DFT results

| Compound | Symmetry | Theory | Average volume per atom [A^3/atom] |
|---|---|---|---|
| rhombohedral LuO6Pb2Sb | R3, rhombohedral | r2SCAN+rVV10 | 14.0 |